Crystal	Method	Decimal logarithm of the hole number density per cubic centimetre	μ − μ<sub>sat</sub> [eV]
GaAs–GaP alloy (50% GaP) doped with Zn to 10^17.45 cm⁻³, grown at 550 °C, anion share 0.45 and a hydrogen partial pressure of 10^−1 bar, with a post-growth anneal at 550 °C	HSE (33% exact exchange) defect energies in mass action	17.40	-0.397